Computed values

1. LaYCN2O2 [No. 156], at a pressure of 15 GPa: HSE06 (remark: without LO-TO splitting) highest-frequency Γ mode without LO–TO splitting 2240 1/cm
2. YScGe2 [No. 38]: SevenNet-0 (machine-learned potential) min. optical phonon freq. at Γ (imag. as negative) 34.03 1/cm
3. CaMg2WO6 [No. 146]: r2SCAN+D3(BJ) (remark: doubtful) average electron effective mass 2.71 m0
4. EuAgSF [No. 129]: PBEsol+SOC density of states N(E) averaged over approximately EF ± 0.2 eV 1.413 states/eV per atom, highest spin magnetic moment among all atomic sites 6.523 μ_B, largest magnitude of the atomic orbital moment μL 0.324 μ_B
5. CsHF [No. 12], +1.5% axial strain in the [100] direction: LDA (remark: doubtful: it relaxed to a cell whose proportions differ from the given one's by over 8%) strain energy 0.795 meV per atom, stress along the uniaxial loading direction (positive for tension) 0.792 GPa
6. rhombohedral potassium metaniobate [No. 160], +2% equibiaxial strain in (11-20), other strain components zero: r2SCAN mean nearest-neighbour distance 2.058 Å, shortest O–neighbor distance in the first coordination shell 1.871 Å, longest center-to-vertex distance in the O coordination polyhedron 2.246 Å
7. ordered Mg0.5Cd0.25Zn0.25O [No. 160]: LDA (remark: doubtful: it includes the strain energy of another functional's geometry) formation energy -2.25 eV per atom
8. Na2Ag2Br3I [P4/mmm]: r2SCAN+SOC formation energy -1.13 eV per atom
9. Sc4As3N [No. 221]: r2SCAN formation energy -1.39 eV per atom
10. InMoO4F [No. 12], at a pressure of 3 GPa: DD-RSH-CAM theoretical smallest direct gap 7.421 eV
11. Zr6InSi [Pm-3]: HSE06 formation energy -0.27 eV per atom
12. InNbO4 (indium orthoniobate) [No. 30]: PBEsol min. optical phonon freq. at Γ (imag. as negative) 122.7 1/cm, ⟨ε∞⟩ 5.351, polarization-averaged long-wavelength refractive index 2.313
13. Cd6SSe4Te [No. 156]: r2SCAN min. optical phonon freq. at Γ (imag. as negative) 20.15 1/cm, Tr(κL)/3 at 300 K 4.175 W/m-K, phonon thermal conductivity perpendicular to the c-axis at 300 K 4.447 W/m-K, mean κ_lat of the monoisotopic crystal at T = 300 K 4.236 W/m-K
14. L12 TaRh3: r2SCAN bulk resistivity at room temperature 8.4 micro-ohm cm
15. ordered In0.75Al0.25As0.75Sb0.25 [No. 25], at a pressure of 2 GPa: BEEF-vdW (remark: without LO-TO splitting) highest-frequency Γ mode without LO–TO splitting 332 1/cm
16. K4H2O2BrCl [Pm]: vdW-DF-C09 (remark: doubtful) directional harmonic mean hole mass ⟨1/mh*⟩⁻¹ 2.801 m0
17. RbKCdS2 [No. 119]: rSCAN cell volume per atom 30.5 Å³ per atom
18. LiAgAl2Te4 [No. 82]: PBEsol directional harmonic mean hole mass ⟨1/mh*⟩⁻¹ 0.375 m0, G_VRH 14.90 GPa, isotropic Young's modulus in the Voigt–Reuss–Hill (VRH) scheme 39.59 GPa, elastic constant C11 52.07 GPa, elastic constant C12 30.33 GPa
19. MgAcGeBr [No. 166], at a pressure of 1 GPa: r2SCAN+D3(BJ)-ATM cell volume per atom 29.8 Å³ per atom
20. stannite Cu2CdSnTe4, +0.75% axial strain in the [100] direction: HSE06 theoretical electronic band gap 0.72 eV
21. MgC2 (magnesium dicarbide) [No. 191], lattice fixed to that of MgB2: r2SCAN mean nearest-neighbour distance 2.012 Å, mean distance d_avg of the 3 nearest atoms from the C site 1.770 Å
22. ordered TiS0.5SeTe0.5 [No. 156]: HSE06+D3(BJ) B0 46 GPa
23. ordered Ga1.5Al0.5PBi [No. 160]: r2SCAN+SOC cell volume per atom 25.9 Å³ per atom
24. Mg2PbSnSe4 [No. 10]: TASK theoretical electronic band gap 1.38 eV